We ran DD-r2SCAN on the yttrium-vacancy pair (Y_Al–V_O) in alpha-Al2O3 (R-3c) (most stable configuration of each charge state) (remark: the supercell may bias an open shell's anisotropy; not checked against measurements) and found that its slope of the formation energy with tensile biaxial strain in the (001) plane (charge +1, Fermi level at the valence band top) is -267 meV/%, its slope of the formation energy with tensile strain under uniaxial stress along [100] (charge +1, Fermi level at the valence band top, minimum over orientations) is -112 meV/% and its slope of the formation energy with tensile strain under uniaxial stress along [100] (charge +1, Fermi level at the valence band top, maximum over orientations) is -70 meV/%.